Computed values

We ran DFT-PBEsol on Li3AgAu2At6 in P31m and found that its incompressibility is 21 GPa.

When HfSnS3Se in Pm is calculated with evGW@r²SCAN, the computed E_g is 1.14 eV.

When ordered In0.5Al0.5P0.25As0.75 in Cm is calculated with DFT-r2SCAN, the enthalpy of formation is -0.51 eV/atom.

We ran DFT-PBEsol on WTaC2 in P-3m1 (on the lattice of TiTaC2) and found that its density of states within about 0.4 eV of the Fermi energy is 0.390 states/eV per atom.

We ran PET-MAD-S 1.6 (machine-learned potential) on In2B2PSb3 in P3m1 and found that its Hill-averaged shear modulus G_H is 32.37 GPa, its VRH-averaged elastic modulus E is 83.15 GPa, its elastic stiffness c11 is 99.99 GPa, its elastic stiffness c12 is 34.01 GPa, its elastic stiffness c13 is 41.36 GPa and its elastic stiffness c33 is 161.0 GPa.

When ordered Na1.5Li0.5SrSe2 in Cm is calculated with r²SCAN+rVV10, the m_e* is 0.25 mₑ.

We ran DFT-r2SCAN on RuPd3 in Pm-3m (remark: without LO-TO splitting) and found that its highest Γ-point phonon frequency is 221 cm⁻¹.

We ran PET-OMat-S (machine-learned potential) on Si3Ni2 in I4/mmm and found that its enthalpy of formation is -0.14 eV/atom.